Simulation summary

[PBEsol, on the structure from r2SCAN+U, of the electrons alone, at long wavelengths] LiMnPO4 in Pnma: PBEsol refractive index = 1.824, birefringence at the GGA-PBEsol level = 0.049; vs measured: refractive index = 1.663 (at 589 nm, least principal value), size of the birefringence = 0.01 (lithiophilite, single crystal, at 589 nm)
[PBEsol, on the structure from r2SCANh, of the electrons alone, at long wavelengths] dolomite-type barium titanium borate in R3̄: PBEsol refractive index = 2.036, birefringence at the GGA-PBEsol level = 0.261
[PBEsol, on the structure from r2SCANh, of the electrons alone, at long wavelengths] SrO2 in I4/mmm: PBEsol refractive index = 1.831, birefringence at the GGA-PBEsol level = 0.060
[PBEsol, on the structure from r2SCANh, of the electrons alone, at long wavelengths] monoclinic aluminum orthoniobate: PBEsol refractive index = 2.044, birefringence at the GGA-PBEsol level = 0.139
[PBEsol, on the structure from r2SCAN+U, of the electrons alone, at long wavelengths] normal spinel cobalt gallate: PBEsol refractive index = 2.340, birefringence at the GGA-PBEsol level = 0.000; vs measured: refractive index = 1.999 (spinel, single crystal, at 600 nm, ellipsometry)